{"compound": "reaction AlCpI* → AlI* + (Cp)* on Al/Ir-terminated IrAl(110)", "method": "harmonic transition-state theory on RPBE//rev-vdW-DF2", "remark": "an adsorbate's ring lies on the surface, and has nearly left its metal; DFT didn't follow the whole path", "log10 of the forward rate constant in s⁻¹ (200 °C)": 5.4, "log10 of the forward rate constant in s⁻¹ (300 °C)": 7.0, "log10 of the forward rate constant in s⁻¹ (400 °C)": 8.1}
{"compound": "bond cleavage in HCOOH* to yield CHOH* and O* on Rh(111) with an acetylacetonate adlayer of 1.9 ligands nm⁻²", "system": "1.57 nm² cell, acac: acetylacetonate", "method": "harmonic transition-state theory on RPBE//rev-vdW-DF2", "remark": "the barrier may be too high, as the path starts above the reactants' lowest state", "log10 of the forward rate constant in s⁻¹ (200 °C)": -2.5, "log10 of the forward rate constant in s⁻¹ (300 °C)": 0.1, "log10 of the forward rate constant in s⁻¹ (400 °C)": 2.0, "log10 of the backward rate constant in s⁻¹ (300 °C, per site at unit coverages)": 5.9, "log10 of the reaction probability per collision from the gas (300 °C, if the layer doesn't block it)": -17.6}
{"compound": "reaction Hf(NH3)CpCl2* → Hf(NH2)CpCl2* + H* on Hf/N-terminated HfN(100)", "method": "harmonic transition-state theory on optB88-vdW//rev-vdW-DF2", "remark": "the same calculation in rev-vdW-DF2 missed its lab check on barriers; the barrier may be too low, as DFT didn't follow the whole path", "log10 of the forward rate constant in s⁻¹ (200 °C)": 7.8, "log10 of the forward rate constant in s⁻¹ (300 °C)": 8.7, "log10 of the forward rate constant in s⁻¹ (400 °C)": 9.4, "log10 of the backward rate constant in s⁻¹ (300 °C, per site at unit coverages)": -9.1}
{"compound": "reaction Ru(CH2CHCHCH2)(PhEt)* → Ru(CH2CHCHCH2)* + PhEt* on Ru(0001) precovered with 0.6 PhEt per nm²", "system": "1.59 nm² cell, PhEt: ethylbenzene", "method": "harmonic transition-state theory on optB88-vdW//rev-vdW-DF2", "remark": "the same calculation in rev-vdW-DF2 missed its lab check on clean surfaces' barriers; a bond is so stretched that an adsorbate may be little more than its pieces; may be too fast, as any rise to the separated fragments isn't counted", "log10 of the forward rate constant in s⁻¹ (200 °C)": 13.0, "log10 of the forward rate constant in s⁻¹ (300 °C)": 13.1, "log10 of the forward rate constant in s⁻¹ (400 °C)": 13.1}
{"compound": "reaction Zr(cyclo[CCHCHCHCH])(N(CH3)2)3* → Zr(N(CH3)2)3* + cyclo[CCHCHCHCH]* on Al-terminated D023-ZrAl3(110)", "method": "harmonic transition-state theory on optB88-vdW//rev-vdW-DF2", "remark": "the same calculation in rev-vdW-DF2 missed its lab check on barriers", "log10 of the forward rate constant in s⁻¹ (200 °C)": 4.8, "log10 of the forward rate constant in s⁻¹ (300 °C)": 6.1, "log10 of the forward rate constant in s⁻¹ (400 °C)": 7.0, "log10 of the backward rate constant in s⁻¹ (300 °C, per site at unit coverages)": 6.0}
{"compound": "cyclo[C(CH2CH2)CHCHCHCH]* + * → cyclo[C(CHCH2)CHCHCHCH]* + H* on RuAl(110) (Al/Ru-terminated)", "method": "harmonic transition-state theory on r²SCAN+rVV10//rev-vdW-DF2", "remark": "the same calculation in rev-vdW-DF2 missed its lab check on barriers; the slab's lower magnetic state isn't used", "log10 of the forward rate constant in s⁻¹ (200 °C)": 12.2, "log10 of the forward rate constant in s⁻¹ (300 °C)": 12.3, "log10 of the forward rate constant in s⁻¹ (400 °C)": 12.4, "log10 of the backward rate constant in s⁻¹ (300 °C, per site at unit coverages)": 4.4}
{"compound": "reaction Ir(CH2CHCHCH2)(Cp)* + H* → Ir(CH2CHCHCH2)* + CpH* on Ir(211) precovered with 5.5 H per nm²", "system": "supercell area of 1.82 nm²", "method": "harmonic transition-state theory on optB88-vdW//rev-vdW-DF2", "remark": "the same calculation in rev-vdW-DF2 missed its lab check on clean surfaces' barriers; the barrier may be far too high, as the path may not begin at the reactant's lowest pose; the barrier may be too low, as DFT didn't follow the whole path; a lower path may have been missed; DFT didn't follow the whole path; the saddle is mainly another motion than the bond's breaking; may be too fast, as any rise to the separated fragments isn't counted", "log10 of the forward rate constant in s⁻¹ (200 °C, per site at unit coverages)": -11.3, "log10 of the forward rate constant in s⁻¹ (300 °C, per site at unit coverages)": -7.1, "log10 of the forward rate constant in s⁻¹ (400 °C, per site at unit coverages)": -4.2}
{"compound": "splitting of adsorbed MoOCl3 into adsorbed MoOCl2 and one chlorine adatom on Si-terminated Mo3Si(110) with silicon predeposited at an areal density of 17.7 atoms/nm²", "system": "supercell area of 1.35 nm²", "method": "harmonic transition-state theory on optB88-vdW//rev-vdW-DF2", "remark": "the same calculation in rev-vdW-DF2 missed its lab check on clean surfaces' barriers; the surface itself rearranges; an adsorbed state may be short-lived; the layer rearranges into a higher form than its reference, and a lower one may exist; the search may have missed a lower arrangement of the layer; only an estimate, as no saddle converged", "log10 of the forward rate constant in s⁻¹ (200 °C)": 12.1, "log10 of the forward rate constant in s⁻¹ (300 °C)": 12.1, "log10 of the forward rate constant in s⁻¹ (400 °C)": 12.1}
{"compound": "reaction iPr-dad* → CH3CH(CH3)NCHCH* + CH3CH(CH3)N* on Ni/Si-terminated NiSi(010) (axes b < a < c)", "system": "iPr-dad: 1,4-diisopropyl-1,4-diazabutadiene", "method": "harmonic transition-state theory on optB88-vdW//rev-vdW-DF2", "remark": "the same calculation in rev-vdW-DF2 missed its lab check on barriers", "log10 of the forward rate constant in s⁻¹ (200 °C)": 7.4, "log10 of the forward rate constant in s⁻¹ (300 °C)": 8.4, "log10 of the forward rate constant in s⁻¹ (400 °C)": 9.1, "log10 of the backward rate constant in s⁻¹ (300 °C, per site at unit coverages)": -1.5, "log10 of the reaction probability per collision from the gas (300 °C)": 0.0}
{"compound": "the reaction CH3CH2I* → CH3CHI* + H* on Mo(110) precovered with 2.3 (Cp) per nm²", "system": "1.75 nm² cell", "method": "harmonic transition-state theory on optB88-vdW//rev-vdW-DF2", "remark": "the same calculation in rev-vdW-DF2 missed its lab check on clean surfaces' barriers; only an estimate, as no saddle converged; may be too fast, as any rise to the separated fragments isn't counted; a reactant or product has no intact minimum; further bonds break past the saddle", "log10 of the forward rate constant in s⁻¹ (200 °C)": 9.3, "log10 of the forward rate constant in s⁻¹ (300 °C)": 9.8, "log10 of the forward rate constant in s⁻¹ (400 °C)": 10.2}
{"compound": "the reaction H2* → 2 H* on Al-terminated Al3Ta(110) precovered with 8.6 CH3 per nm²", "system": "1.4 nm² cell", "method": "harmonic transition-state theory on optB88-vdW//rev-vdW-DF2", "remark": "the same calculation in rev-vdW-DF2 missed its lab check on clean surfaces' barriers; the layer has a lower arrangement that the search missed; the saddle is mainly another motion than the bond's breaking", "log10 of the forward rate constant in s⁻¹ (200 °C)": 3.5, "log10 of the forward rate constant in s⁻¹ (300 °C)": 4.7, "log10 of the forward rate constant in s⁻¹ (400 °C)": 5.6, "log10 of the reaction probability per collision from the gas (300 °C, if the layer doesn't block it)": -6.8}
{"compound": "SiH2Cl2(ad) → SiHCl2(ad) + H(ad) on RuSi(110) (CsCl prototype, Ru/Si-terminated) with PF3 precoverage 3.1 nm⁻²", "system": "supercell area of 0.97 nm²", "method": "harmonic transition-state theory on r²SCAN+rVV10//rev-vdW-DF2", "remark": "the same calculation in rev-vdW-DF2 missed its lab check on clean surfaces' barriers; it may split as it lands", "log10 of the forward rate constant in s⁻¹ (200 °C)": 11.2, "log10 of the forward rate constant in s⁻¹ (300 °C)": 11.5, "log10 of the forward rate constant in s⁻¹ (400 °C)": 11.8}
{"compound": "reaction Cu(P(CH3)3)(Cp)* → Cu(P(CH3)3)* + (Cp)* on Al/Cu-terminated θ-CuAl2(101)", "method": "harmonic transition-state theory on r²SCAN+rVV10//rev-vdW-DF2", "remark": "the same calculation in rev-vdW-DF2 missed its lab check on barriers; a bond is so stretched that an adsorbate may be little more than its pieces; the saddle has no imaginary mode on a rigid slab", "log10 of the forward rate constant in s⁻¹ (200 °C)": 12.0, "log10 of the forward rate constant in s⁻¹ (300 °C)": 12.1, "log10 of the forward rate constant in s⁻¹ (400 °C)": 12.2}
{"compound": "reaction SiH3N(CH3)2* → N(CH3)2* + SiH3* on Si-terminated MnP-type RhSi(011) (axes b < a < c) precovered with 3.8 N(CH3)2 per nm²", "system": "supercell area of 1.58 nm²", "method": "harmonic transition-state theory on optB88-vdW//rev-vdW-DF2", "remark": "the same calculation in rev-vdW-DF2 missed its lab check on clean surfaces' barriers; an adsorbed state may be short-lived; it may split as it lands; the layer rearranges into a higher form than its reference, and a lower one may exist; only an estimate, as no saddle converged; may be too fast, as any rise to the separated fragments isn't counted", "log10 of the forward rate constant in s⁻¹ (200 °C)": 7.1, "log10 of the forward rate constant in s⁻¹ (300 °C)": 7.8, "log10 of the forward rate constant in s⁻¹ (400 °C)": 8.2}
{"compound": "the reaction CoH* → Co* + H* on Co/Si-terminated CoSi2(110)", "method": "harmonic transition-state theory on RPBE//rev-vdW-DF2", "log10 of the forward rate constant in s⁻¹ (200 °C)": 10.0, "log10 of the forward rate constant in s⁻¹ (300 °C)": 10.5, "log10 of the forward rate constant in s⁻¹ (400 °C)": 10.9, "log10 of the backward rate constant in s⁻¹ (300 °C, per site at unit coverages)": 9.6}
{"compound": "formation of Al(CH3)2* and H* from AlH(CH3)2* on the Al/Rh-terminated RhAl(110) slab with Al preadsorbed at an areal density of 15.8 nm⁻²", "system": "supercell area of 1.01 nm²", "method": "harmonic transition-state theory on optB88-vdW//rev-vdW-DF2", "remark": "the same calculation in rev-vdW-DF2 missed its lab check on clean surfaces' barriers; the surface itself rearranges", "log10 of the forward rate constant in s⁻¹ (200 °C)": 10.1, "log10 of the forward rate constant in s⁻¹ (300 °C)": 10.7, "log10 of the forward rate constant in s⁻¹ (400 °C)": 11.1, "log10 of the backward rate constant in s⁻¹ (300 °C, per site at unit coverages)": 12.6, "log10 of the reaction probability per collision from the gas (300 °C)": 0.0}
{"compound": "reaction Zr(N(CH3)2)3(Cp)* → Zr(N(CH3)2)3* + (Cp)* on Si-terminated ZrSi2(021) (axes c < a < b)", "method": "harmonic transition-state theory on optB88-vdW//rev-vdW-DF2", "remark": "the same calculation in rev-vdW-DF2 missed its lab check on barriers; the path may rise further; only an estimate, as no saddle converged", "log10 of the forward rate constant in s⁻¹ (200 °C)": 4.2, "log10 of the forward rate constant in s⁻¹ (300 °C)": 5.9, "log10 of the forward rate constant in s⁻¹ (400 °C)": 7.2, "log10 of the backward rate constant in s⁻¹ (300 °C, per site at unit coverages)": 1.7, "log10 of the reaction probability per collision from the gas (300 °C)": -2.4}
{"compound": "H atom transfer from adsorbed CH3C(CH2)NC(CH3)NCH(CH2)CH2 to the Al-terminated NiAl(100) surface, leaving CH2CH(CH2)NC(CH3)NC(CH2)CH2*", "method": "harmonic transition-state theory on RPBE//rev-vdW-DF2", "log10 of the forward rate constant in s⁻¹ (200 °C)": 8.1, "log10 of the forward rate constant in s⁻¹ (300 °C)": 9.0, "log10 of the forward rate constant in s⁻¹ (400 °C)": 9.6, "log10 of the backward rate constant in s⁻¹ (300 °C, per site at unit coverages)": 3.5}
{"compound": "NiCl2(ad) + Al(CH3CH(CH2)CH3)3(ad) → NiCl(ad) + Al(CH3CH(CH2)CH3)3Cl(ad) on Ni2Al3(10-11) (Al-terminated)", "method": "harmonic transition-state theory on rev-vdW-DF2", "remark": "this method missed its lab check on barriers; the barrier may be far too high, as the path may not begin at the reactant's lowest pose; only an estimate, as no saddle converged", "log10 of the forward rate constant in s⁻¹ (200 °C, per site at unit coverages)": 6.7, "log10 of the forward rate constant in s⁻¹ (300 °C, per site at unit coverages)": 7.7, "log10 of the forward rate constant in s⁻¹ (400 °C, per site at unit coverages)": 8.4, "log10 of the backward rate constant in s⁻¹ (300 °C, per site at unit coverages)": 7.5}
{"compound": "the reaction CF2C(O)CC(CF)O* → CC(O)CC(CF2)O* + F* on Al/Cu-terminated η2-CuAl(001) (axes b < c < a)", "method": "harmonic transition-state theory on optB88-vdW//rev-vdW-DF2", "remark": "the same calculation in rev-vdW-DF2 missed its lab check on barriers; no saddle, as the path falls straight to the products", "log10 of the forward rate constant in s⁻¹ (200 °C)": 12.3, "log10 of the forward rate constant in s⁻¹ (300 °C)": 12.3, "log10 of the forward rate constant in s⁻¹ (400 °C)": 12.3, "log10 of the backward rate constant in s⁻¹ (300 °C, per site at unit coverages)": -9.4}
{"compound": "reaction TaH2(NH2)Cp2* → TaH2Cp2* + NH2* on N-terminated ε-TaN(10-11)", "method": "harmonic transition-state theory on rev-vdW-DF2", "remark": "this method missed its lab check on barriers; the barrier may be too low, as DFT didn't follow the whole path", "log10 of the forward rate constant in s⁻¹ (200 °C)": 2.4, "log10 of the forward rate constant in s⁻¹ (300 °C)": 4.4, "log10 of the forward rate constant in s⁻¹ (400 °C)": 5.8}
{"compound": "AlH2(hfac)* → AlH2* + hfac* on the Cu(111) surface", "system": "hfac: hexafluoroacetylacetonate", "method": "harmonic transition-state theory on RPBE//rev-vdW-DF2", "remark": "a bond is so stretched that an adsorbate may be little more than its pieces; DFT didn't follow the whole path", "log10 of the forward rate constant in s⁻¹ (200 °C)": -8.7, "log10 of the forward rate constant in s⁻¹ (300 °C)": -4.8, "log10 of the forward rate constant in s⁻¹ (400 °C)": -2.0}
{"compound": "SiI2OCH(CH3)2(ads) → SiIOCH(CH3)2(ads) + I(ads) on C54-TiSi2(131) (Si/Ti termination, a < b < c)", "method": "harmonic transition-state theory on rev-vdW-DF2", "remark": "this method missed its lab check on barriers", "log10 of the forward rate constant in s⁻¹ (200 °C)": 12.3, "log10 of the forward rate constant in s⁻¹ (300 °C)": 12.3, "log10 of the forward rate constant in s⁻¹ (400 °C)": 12.3, "log10 of the backward rate constant in s⁻¹ (300 °C, per site at unit coverages)": 2.5}